Computed values

We ran r2SCAN+U on the (100) surface of Mn(PO4)F (space group P-1) (ending in half a plane of Mn over F) and found that its surface relaxation Δz of the outer Mn atoms (relative to the slab center, outward positive) is -0.66 Å. We ran HSE06 on a (20$\bar{1}$)-oriented ordered SiTe$_{0.5}$Se$_{1.5}$ surface (space group #8) (outermost layer Se, subsurface Te, from the bulk band edges) and found that its conduction band minimum below the vacuum level is 3.83 eV.